Computed values

Within r²SCAN, Cr5Ge (space group Immm) is found to have a formation energy from the elements of 0.02 eV atom⁻¹. NaY2RuO6 (space group P21/c) was studied in r²SCAN, where its formation energy from the elements equals -2.65 eV atom⁻¹. BaCo2RuO5 (space group P1) was studied in r2SCAN+U, where its formation energy from the elements equals -1.68 eV atom⁻¹. LiCaP (space group P-62m) was studied in r²SCAN, where its formation energy from the elements equals -1.19 eV atom⁻¹.